First-principles data

We ran r²SCAN+rVV10 with HSE06 band edges on SmRh (100) on monoclinic HfO2 (10-1) (remark: this method failed a lab check: a barrier's change between two metals on one substrate; 4f levels left out) and found that its Schottky barrier Φn is 0.95 eV and its Schottky barrier Φp is 4.72 eV.

When a ferroelectric orthorhombic HfO2 (100)/SrO (100) stack is calculated with r²SCAN+rVV10 with HSE06 band edges, the ΔEv (HfO2 relative to SrO) is -1.09 eV and the ΔEc (HfO2 relative to SrO) is 0.17 eV.

We ran r²SCAN+rVV10 on ZnTe (110) covered by LaGaO3 (001) and found that its work of interfacial separation is 0.67 J m⁻², its shortest distance across the interface is 1.97 Å and its interfacial dipole is -0.49 eV.

When largely disordered Ba deposited on a-ZrO2, interfacial oxygen 2 nm⁻² is calculated with r2SCAN (remark: a learned potential made the glass), the metal work function after separation from the dielectric is 2.493 eV and the W_sep (unrelaxed) is 3.258 J m⁻².

We ran r²SCAN+rVV10 on AlSb (110) covered by TiB2 (10-12) (remark: this method failed a lab check: work of separation) and found that its work of interfacial separation is 2.31 J m⁻².

When I4/mmm Sr2ZnN2(001) on F-43m ZnSe(110) is calculated with r²SCAN+rVV10 with HSE06 band edges, the ΔEv (Sr2ZnN2 relative to ZnSe) is 0.98 eV and the ΔEc (Sr2ZnN2 relative to ZnSe) is 0.26 eV.

When NaTaO3 (001) with a Cu (111) overlayer is calculated with r²SCAN+rVV10 with HSE06 band edges, the Schottky barrier Φn is 0.28 eV.

We ran r²SCAN+rVV10 with HSE06 band edges on NiAl(110) on BaF2(111) (fluorite structure) and found that its Schottky barrier Φn is 2.64 eV.

As measured, the interface of SiO2 with SiC (4H) has a valence band offset of 2.9 eV (SiC's edge is the higher, (0001) face, internal photoemission). We ran r²SCAN with dielectric-dependent hybrid r²SCAN band edges on an a-SiO2/4H-SiC (11-20) stack (remark: a learned potential made the glass; this method missed its lab check) and found that its ΔEv (4H-SiC relative to SiO2) is 3.89 eV and its IPE threshold is 5.78 eV.

When the In/ZnSe (110) interface is calculated with r2SCAN, the γ_int is -0.09 J m⁻².

When P42/mnm MoO2(100) on Imma SiB3(010) is calculated with r²SCAN+rVV10 with HSE06 band edges (remark: this method failed a lab check: a barrier's change between two metals on one substrate), the Schottky barrier Φn is 1.04 eV and the Schottky barrier Φp is 1.15 eV.

We ran r²SCAN+rVV10 on SrN6 (011) covered by IrO2 (110) and found that its shortest distance across the interface is 2.05 Å and its interfacial dipole is 0.56 eV.

When an a-Ta0.9Sc0.1O2.4/GaN stack is calculated with r²SCAN with hybrid band edges (remark: a learned potential made the glass), the ΔEv (GaN relative to Ta0.9Sc0.1O2.4) is 1.161 eV.

When an a-Sr0.7Y0.3O1.15/GaN stack is calculated with dielectric-dependent PBE0 (remark: a learned potential made the glass), the calculated electronic band gap of the insulating layer is 4.670 eV.

We ran r²SCAN+rVV10 with HSE06 band edges on CuAl2 (101) on NiCl2 (0001) (remark: this method failed a lab check: a barrier's change between two metals on one substrate) and found that its Schottky barrier Φn is 1.20 eV and its Schottky barrier Φp is 3.04 eV.

When RuAl (110) covered by rhombohedral LaAlO3 (11-20) (distorted by relaxation) is calculated with r²SCAN+rVV10 (remark: an idealized interface; this method failed its lab check), the inverse interfacial capacitance density at fixed ionic positions is -0.6 m²/F and the extra SiO₂-equivalent thickness with electronic screening only is -0.2 Å.

When amorphous Al0.7Sr0.3O1.35 on 4H-SiC is calculated with r²SCAN with hybrid band edges (remark: a learned potential made the glass; this method failed a lab check: barrier for electrons), the ΔEc (Al0.7Sr0.3O1.35 relative to 4H-SiC) is 0.855 eV.

We ran r²SCAN with HSE06 band edges on the WGe2/AlGaN2 (000-1) interface (remark: this method failed its lab check) and found that its Schottky barrier Φn is 1.25 eV and its Schottky barrier Φp is 2.94 eV.

When HfS2 (0001) covered by NdGa2 (0001) is calculated with r²SCAN+rVV10 (remark: this method failed a lab check: work of separation), the work of interfacial separation is 2.06 J m⁻².

When HfSi on diamond(110) is calculated with r²SCAN with HSE06 band edges (remark: this method failed its lab check), the Schottky barrier Φn is 4.26 eV and the Schottky barrier Φp is 1.03 eV.

We ran r²SCAN+rVV10 on Fm-3m Ni(110) on I-42d CuGaTe2(110) (remark: this method failed a lab check: work of separation) and found that its work of interfacial separation is 2.45 J m⁻².

When crystalline Zr3Ti deposited on a-HfO2, interfacial oxygen 4.5 nm⁻² is calculated with r²SCAN with HSE06 band edges (remark: a learned potential made the glass; doubtful), the Schottky barrier Φp is 4.452 eV.

When a rhombohedral MoS2 (0001)/AlSb (111)B stack is calculated with r²SCAN+rVV10 with HSE06 band edges, the ΔEv (MoS2 relative to AlSb) is -0.76 eV and the ΔEc (MoS2 relative to AlSb) is -0.90 eV.

When NiGe(212)/Ge(001) interface with interstitial F (sheet concentration of 1.55×10¹⁴ atoms/cm²) is calculated with HSE06 (remark: another sort of site lies lower; the contact is strongly strained; an idealized interface; the same calculation in r2SCAN failed its lab check), the interstitial energy in the germanium interior with respect to the main interface site is 1.41 eV, the energy change on moving from the main interface site to an interstitial site in the interface is 0.00 eV and the E(interstitial in NiGe bulk) − E(main interface site) is 2.62 eV.

When Fd-3m YPt2(110) on P-6m2 WC(11-20) is calculated with r²SCAN+rVV10, the work of interfacial separation is 3.77 J m⁻², the shortest distance across the interface is 2.02 Å and the contact potential difference is -0.42 eV.

We ran r²SCAN+rVV10 on Bi2In4S9 (001) covered by Bi2Te3 (0001) and found that its work of interfacial separation is 0.32 J m⁻², its shortest distance across the interface is 3.43 Å and its interfacial dipole is -0.22 eV.

When Pd2Si on CdTe(110) is calculated with r²SCAN with HSE06 band edges (remark: this method failed a lab check: a barrier's change between two contacts on one III–V crystal; this method failed a lab check: a barrier's change between two nitrides or other such compounds on Si or Ge), the Schottky barrier Φn is 0.29 eV and the Schottky barrier Φp is 0.96 eV.

We ran HSE06 with r²SCAN's spin-orbit shift on a WSTe/GaSe heterobilayer and found that its calculated Eg(GaSe) is 2.983 eV and its calculated Eg(WSTe) is 1.649 eV.

We ran r²SCAN+rVV10 on AgGaS2 (101) covered by HfGe2 (021) (remark: this method failed a lab check: work of separation) and found that its work of interfacial separation is 1.18 J m⁻².

We ran r²SCAN+rVV10 on monoclinic Al2O3 (100) covered by TiNiSn (100) and found that its work of interfacial separation is 0.78 J m⁻², its shortest distance across the interface is 1.97 Å and its interfacial dipole is 0.51 eV.

We ran r²SCAN+rVV10 on ZnSe2 (100) covered by Cr (100) and found that its shortest distance across the interface is 2.37 Å and its interfacial dipole is -0.71 eV.

When the GaAs1−xPx (x = 0.6875)–AlxGa1−xP (x = 0.25) heterointerface, (001) orientation, at the in-plane lattice constant of Al0.25Ga0.75P is calculated with HSE06 + spin-orbit coupling, the ΔEc (Al0.25Ga0.75P relative to GaAs0.3125P0.6875) is -0.130 eV, the ΔEv (GaAs0.3125P0.6875 relative to Al0.25Ga0.75P) is 0.416 eV, the calculated Eg(GaAs0.3125P0.6875) is 1.953 eV and the calculated Eg(Al0.25Ga0.75P) is 2.239 eV.